{"formula": "CdSiSb2", "sg": "P4/mmm", "case": "cell parameters taken from ZnSiSb2", "xc": "WC", "electronic DOS in a window of about ±0.2 eV centered on the Fermi energy [states/eV per atom]": 0.470}
{"formula": "titanium vanadium tungsten nitride (TiV2WN4)", "sg": "Pmm2", "case": "biaxially strained by -1.6% in the (001) plane", "xc": "WC", "theoretical VBM–CBM gap [eV]": 0.00}